1. reaction Ni(Me-amd)2(g) + 15 O3(g) → Ni(s) + 4 CO2(g) + 4 HCN(g) + 15 O2(g) + 7 H2O(g), Me-amd: N,N'-dimethylacetamidinate: CCSD(T) with measured sublimation enthalpies enthalpy of reaction at 298 K -53.01 eV